{"compound": "trigonal C1 W2", "space_group": "No. 162", "system": "neutral vacancy on the tungsten sublattice", "method": "RPBE on r²SCAN geometries", "remark": "not checked against measurements", "E_form vs. elemental bulk W [eV]": 1.39}
{"compound": "hcp Ru Σ7 (213̄0)[0001] symmetrical tilt grain boundary with Ni impurity", "system": "substituting for Ru 2.0 Å from the boundary plane, one solute atom per 0.61 nm²", "method": "r²SCAN", "remark": "this method missed its lab check", "energy change on moving the solute from a substitutional site in bulk Ru to the segregation site [eV]": -0.37}
{"compound": "amorphous InGaZnO4", "system": "O atom (bonded to 2 In, 1 Ga and 1 Zn; 3.34 Å from the defect) at an O vacancy (charge +2; the missing O was bonded to 3 In and 1 Ga; nearest metals In at 2.2 Å, Ga at 2.2 Å, In at 2.4 Å, In at 2.9 Å and Zn at 3.5 Å)", "method": "LAK on r²SCAN geometries", "remark": "such values missed their lab check; a learned potential made the glass", "¹⁷O quadrupolar coupling constant C_Q [MHz]": -2.03}
{"compound": "AlN (wurtzite), Lu content 8.33% of cation sites", "system": "(0001) film at 0% biaxial strain, one quasi-random Al44Lu4N48 cell", "method": "PBEsol", "remark": "the same calculation in HSE06 missed its lab check", "computed bandgap energy (counting any defect levels) [eV]": 3.71}
{"compound": "Ga₂O₃ in the amorphous phase", "system": "O atom (bonded to 3 Ga at 1.85 to 1.99 Å) (the lower in coupling of 2 such), defect-free, quenched sample 3", "method": "r²SCAN", "remark": "such values missed their lab check; a learned potential made the glass; the sign means little, as η is near 1", "¹⁷O quadrupolar coupling constant C_Q [MHz]": -4.86, "asymmetry parameter of the nuclear quadrupole interaction": 0.99}
{"compound": "amorphous In-Ga-Zn oxide (In:Ga:Zn = 1:1:2)", "system": "Ga atom (neighbours O at 1.82, 1.85 and 1.89 Å; H at 1.56 Å; nearest metal Ga at 2.97 Å; 1.56 Å from the defect) at interstitial H (charge -1; as H on metal; nearest metals Ga at 1.6 Å, Zn at 2.1 Å, Ga at 2.6 Å, Zn at 2.7 Å and Ga at 3.1 Å)", "method": "r²SCAN", "remark": "such values missed their lab check; a learned potential made the glass; usually not the lowest form at this charge", "⁷¹Ga NMR quadrupolar coupling parameter C_Q [MHz]": -16.1, "asymmetry parameter of the nuclear quadrupole interaction": 0.38}
{"compound": "cubic Be1 Se1", "space_group": "No. 216", "system": "hexagonal stacking band of 4 layers on (111), both faces together", "method": "PBEsol on r²SCAN geometries", "fault-induced potential step ΔV (electron potential energy), crossing towards the cation face [eV]": -0.030}
{"compound": "amorphous phase of In-Ga-Zn-O with 1:3:2 cation stoichiometry", "system": "Zn atom (bonded to 4 O; 3.05 Å from the defect) at interstitial H (charge -1; as H on metal; nearest metals Zn at 1.8 Å, In at 1.8 Å, Ga at 2.6 Å, Zn at 2.9 Å and Zn at 3.0 Å)", "method": "HSE06 on r²SCAN geometries", "remark": "such values missed their lab check; a learned potential made the glass; usually not the lowest form at this charge", "electric quadrupole interaction constant C_Q(⁶⁷Zn) [MHz]": 31.4}